Formula, Symmetry, System, Functional, Remark, Result
magnesium aluminium oxide spinel, -, Zr_Mg, DD-RSH-CAM, -, 300 K emission peak width (FWHM) for capture of a VBM hole by the +1 charge state 0.87 eV
cubic boron nitride, F-43m, Pb_B, HSE, not converged with the cell's size; this method missed its lab check on levels, 300 K emission peak width (FWHM) for capture of a VBM hole by the 0 charge state 0.67 eV
rhombohedral lanthanum aluminium oxide, R-3c, Ta_i, DD-RSH-CAM, a lower state may be missing; the guest may have taken a host atom's site; an unsure finite-size correction; this method missed its lab check on levels, 300 K emission peak width (FWHM) for capture of a VBM hole by the +4 charge state 0.64 eV
MgZnO2, Pmc21, "Pd on Zn's site, an ordered alloy", HSE, -, "PL FWHM (300 K, electron capture, initial charge +1) 0.64 eV"
aluminium arsenide, -, Mo_Al, HSE, -, 300 K emission peak width (FWHM) for capture of a VBM hole by the 0 charge state 0.29 eV
GeSi3, P-4m2, "Ce on Ge's site, an ordered alloy", HSE, a charge may not be stable; this method missed its lab check on levels, 300 K emission peak width (FWHM) for capture of a VBM hole by the -1 charge state 0.22 eV
MgZn7Se8, F-43m, "C on Mg's site, an ordered alloy", DD-RSH-CAM, -, "PL FWHM (300 K, electron capture, initial charge +2) 0.46 eV"
gallium monophosphide, -, Re_Ga, DD-RSH-CAM, -, 300 K emission peak width (FWHM) for capture of a VBM hole by the -1 charge state 0.25 eV
CdI2-type hafnium(IV) sulfide, -, Co_i, HSE, a lower state may be missing; this method missed its lab check on levels, 300 K emission peak width (FWHM) for capture of a VBM hole by the +1 charge state 0.37 eV
cubic CdMg3Te4, P-43m, "Sc_Cd, alloy with ordered site occupancies", HSE, this method missed its lab check on levels, 300 K emission peak width (FWHM) for capture of a VBM hole by the 0 charge state 0.31 eV
cubic Zn4SeS3, P-43m, "vanadium on the Zn site, alloy with ordered site occupancies", HSE, this method missed its lab check on levels, 300 K emission peak width (FWHM) for capture of a VBM hole by the 0 charge state 0.38 eV
cubic Al3InP4, P-43m, "Cr_Al, alloy with ordered site occupancies", HSE, this method missed its lab check on levels, 300 K emission peak width (FWHM) for capture of a VBM hole by the -1 charge state 0.26 eV